First-principles data

We ran ωB97M-V//ωB97X-D3(BJ) on the reaction ReOF(g) → ReO(g) + F(g) (remark: not checked against measurements; a ground state's spin is unsure; lacks the spin-orbit correction) and found that its BDE at 0 K is 5.90 eV.